Task: estimate the DFT-HSE06 result for the (001) surface of BaMgS2 in Pnma (6.9 Å film).
Answer: mean distance to the nearest neighbour 2.552 Å, distance between the film's outermost nuclei 5.583 Å and shortest distance between two atoms 2.366 Å

Task: estimate the r2SCAN+rVV10 result for double perovskite MgLa2GeO6.
Answer: calculated widest gap near the Fermi level 4.862 eV and calculated gap between filled and empty levels 4.862 eV